| Formula | Space group | System | Theory | Remark | ⁶⁹Ga A-tensor eigenvalue of least magnitude [MHz] | Gallium-69 hyperfine parameter along the principal axis of second-strongest coupling [MHz] | ⁶⁹Ga A-tensor eigenvalue of largest magnitude [MHz] |
|---|---|---|---|---|---|---|---|
| gallium nitride | - | gallium vacancy neighboring germanium replacing gallium, charge -1, spin 1/2, about Cs symmetry, nucleus: Ga with 4 N at 1.92 to 1.97 Å, 1.92 Å from the atom with the most spin | HSE06 | the isotropic part lacks core polarization | -96.0 | -99.1 | -99.3 |
| β-Ga2O3 | C2/m | Cr on Ga's site, charge +2, spin 1/2, on the Ga site with 4 O at a mean 1.84 Å, about Cs symmetry, nucleus: Ga with 6 O at 1.91 to 2.13 Å, 3.44 Å from the atom with the most spin, mean of 2 alike | HSE06 | the isotropic part lacks core polarization | 25.9 | 26.4 | 32.2 |